DFT results

Si_W point defect in suspended monolayer 2H-WSe2
functional: rev-vdW-DF2
remark: a lower bound, as the guest's own compounds aren't counted; not checked against measurements
E_f (q = 0, W-rich, μ_Si = μ(diamond-structure Si)): 3.46 eV
E_f (q = 0, Se-rich, μ_Si = μ(diamond-structure Si)): 1.98 eV